When NiCu<sub>3</sub>Ti<sub>2</sub> (Cmmm, No. 65) is calculated with GGA-PBEsol, the energy of formation is -0.04 eV/atom.
When monoclinic HfNbO4 (C2/m) is calculated with PBEsol+DMFT, the calculated band gap is 0.00 eV.
We ran r2SCAN meta-GGA on Ga<sub>4</sub>Pt<sub>2</sub>Zn<sub>3</sub> (C2/m, No. 12) and found that its mean distance from the Zn site to its 14 nearest neighbours is 2.995 Å.
We ran MACE-MPA-0 (machine-learned potential) on CdAg<sub>2</sub>GeO<sub>3</sub>Se (Cm, No. 8) and found that its bulk modulus is 59 GPa.
When ZrSc2Pt3Zn3 (Amm2) is calculated with HSE12, the volume is 17.4 Å³/atom.
We ran r2SCAN meta-GGA on Rh<sub>2</sub>LaO<sub>6</sub> (P-31m, No. 162) (+2.4% biaxial strain parallel to (10-10), zero out-of-plane strain) (remark: doubtful) and found that its energy relative to the unstrained cell is 13.48 meV/atom.
We ran GGA-PBEsol on BiAsS<sub>4</sub> (I-4, No. 82) and found that its mean electron mass is 0.57 m_e.
We ran MACE-MPA-0 (machine-learned potential) on Al<sub>4</sub>Cu<sub>3</sub>Ir (P4/mmm, No. 123) (remark: without LO-TO splitting) and found that its top optical phonon is 356 cm-1.
We ran vdW-DF2 on Ba<sub>4</sub>GeTeIBr (Imma, No. 74) (Imma atomic arrangement with 100% mixed pairs) and found that its volume is 45.7 Å³/atom.
When Mg<sub>3</sub>S<sub>2</sub>Se (P6<sub>3</sub>mc, No. 186) (under an applied pressure of 2 GPa) is calculated with HSE06 hybrid DFT, the calculated band gap is 4.09 eV.
When Sc2CS (R-3m) is calculated with GGA-PBEsol, the volume is 14.8 Å³/atom.
We ran HSE06 hybrid DFT on Al<sub>3</sub>InBP<sub>5</sub> (Cm, No. 8) and found that its calculated smallest direct gap is 1.821 eV and its hole mass (harmonic mean over directions) is 0.341 m_e.
We ran MN15-L on TiCs<sub>2</sub>F<sub>2</sub>I<sub>4</sub> (C2/m, No. 12) and found that its hole mass (harmonic mean over directions) is 1.049 m_e.
When MnAs2O6 (P-31m) (on the lattice of MnSb2O6) is calculated with r2SCAN meta-GGA, the net moment is 0.56 μB/atom.
When SnSiO<sub>4</sub> (Cc, No. 9) (applied [001]–[010] shear of +3%) is calculated with r2SCAN meta-GGA, the mean distance to the nearest neighbour is 1.670 Å, the shortest distance from O to its first shell of neighbours is 1.603 Å and the longest distance from O to its first shell of neighbours is 1.642 Å.
When Ba2CoZnO2S2 (P3m1) (+1.2% biaxial strain in the (0001) plane) is calculated with r2SCAN meta-GGA, the strain normal to the (0001) plane is -1.125 %.
We ran SCAN on CuBGe<sub>4</sub>N<sub>4</sub> (P-43m, No. 215) (remark: doubtful: it includes the strain energy of another functional's geometry) and found that its energy of formation is 1.44 eV/atom.
We ran r2SCAN meta-GGA on PbGeTeO<sub>6</sub> (P-6c2, No. 188) and found that its energy of formation is -1.50 eV/atom.
We ran r2SCAN+D3(BJ) on TiHfSe<sub>4</sub> (C2, No. 5) and found that its volume is 23.6 Å³/atom.
We ran HSE06 hybrid DFT on Ti<sub>3</sub>Si<sub>4</sub>C<sub>7</sub> (R3m, No. 160) (+2.4% isotropic strain within the (0001) plane) and found that its calculated smallest direct gap is 2.041 eV.
We ran PET-OMat-S (machine-learned potential) on VCs<sub>2</sub>F<sub>2</sub>I<sub>4</sub> (I4/mmm, No. 139) and found that its volume is 43.3 Å³/atom.
When HgCd<sub>2</sub>Mg<sub>2</sub>Te<sub>5</sub> (Cm, No. 8) is calculated with GGA-PBEsol, the hole mass (harmonic mean over directions) is 0.225 m_e.
When Pd<sub>5</sub>MnCo<sub>6</sub>Fe<sub>4</sub> (P-1, No. 2) is calculated with BEEF-vdW, the density of states within about 0.4 eV of the Fermi level is 1.005 states/eV per atom, the spin polarisation near the Fermi level is -62.99 % and the largest spin moment on one atom is 3.420 μB.
When SnMg<sub>3</sub>Pb<sub>2</sub>S<sub>6</sub> (P3m1, No. 156) is calculated with GGA-PBEsol (remark: doubtful), the lattice constant c is 19.51 Å.
We ran rVV10 on C4H6O2Te2 (P-1) (remark: doubtful) and found that its mean electron mass is 1.65 m_e.
We ran r2SCAN meta-GGA on SnNb<sub>5</sub> (Cmmm, No. 65) and found that its volume is 18.5 Å³/atom.
We ran SevenNet-0 (machine-learned potential) on TiZrN<sub>2</sub> (Cm, No. 8) and found that its energy relative to the C2 order is -3.577 meV/atom.
When CoPtBa<sub>2</sub>Sb<sub>2</sub> (P-6m2, No. 187) is calculated with MACE-MPA-0 (machine-learned potential), the elastic constant C44 is 20.83 GPa, the Poisson's ratio (Hill average) is 0.313, the longitudinal speed of sound in a polycrystal is 3.250 km/s, the transverse speed of sound in a polycrystal is 1.694 km/s and the elastic Debye temperature is 182.1 K.
When Ti2ScN (R-3m) is calculated with MACE-MPA-0 (machine-learned potential) (remark: without LO-TO splitting), the top optical phonon is 500 cm-1.
When rosiaite-type PbSb<sub>2</sub>O<sub>6</sub> (uniaxial [1-100] strain of -0.75%) is calculated with GGA-PBEsol (remark: without LO-TO splitting), the top optical phonon is 643 cm-1.
When Ni<sub>2</sub>CoTi (P4/mmm, No. 123) (+2% isotropic strain within the (001) plane) is calculated with LAK (remark: doubtful), the net moment is 0.21 μB/atom.
When GaIn<sub>3</sub>PdSr (Cm, No. 8) (-1.5% uniaxial deformation along [010], cell otherwise fixed) is calculated with HSE06 hybrid DFT, the calculated band gap is 0.00 eV.